First-principles data

Formula  Space group  Theory  Remark  Magnetic moment [Bohr magnetons per atom]
monoclinic GdThC₂Br  Cm  r2SCAN+rVV10  the magnetic order is undecided  0.00
hexagonal K₂CoH₇  P6₃mc  DFT-PBEsol  -  0.00
Li2W2CN2  P63/mmc  DFT-r2SCAN  -  0.00
trigonal Pt₂Al₃  P3̄m1  DFT-PBE  -  0.00
orthorhombic LuScAu  Pnma  DFT-r2SCAN  -  0.00
Cs2PdCl4  I4/mmm  HSEsol  -  0.00
monoclinic Ga₂Te₃  Cc  r2SCAN+D4  -  0.00
tetragonal GdAg₂  I4/mmm  DFT-PBE  -  0.00
MgAl2H8  C2/m  r2SCAN+rVV10  -  0.00
MnCrAsO6  P-421m  r2SCAN+U  -  0.00
Ra2GaNbO6  Fm-3m  DFT-r2SCAN  -  0.00
Na3NiO3  Cmc21  DFT-r2SCAN  -  0.00
orthorhombic SrGeF₄  Cmcm  DFT-r2SCAN  -  0.00
CeRhSb  Pnma  DFT-PBE  -  0.00
hexagonal Mo₃Re₂B₄C₃  P6̄m2  DFT-r2SCAN  -  0.00
Mn(PF6)F  Imma  r2SCAN+U  -  0.00